Computed values

HSE12s gives Pt6CdAg3 (Pm) (+2.25% biaxial strain in the (010) plane, other dimensions held) a mean density of states in a window of roughly ±0.2 eV centred on E<sub>F</sub> of 0.432 states/eV per atom, an E<sub>strain</sub> of 19.57 meV atom⁻¹ and an average in-plane stress (σ<sub>xx</sub> + σ<sub>yy</sub>)/2 (tensile > 0) of 8.229 GPa.